V4W3Mo4 intermetallic (C2/m) | r²SCAN | colour parameter L* 80 | redness (a*) 1 | CIE b* 1 | C*_ab 1
Co1 O4 P1 (Pna21) | r2SCAN+U | electron density-of-states effective mass 10 m0 | effective density of states in the conduction band at room temperature 8.4e+20 cm^-3 | spacing of the two lowest conduction bands in the spin channel of the CBM 0.00 eV | m_h 18 m0 | density of states effective mass of holes 19 m0 | effective valence band density of states (300 K) 2.1e+21 cm^-3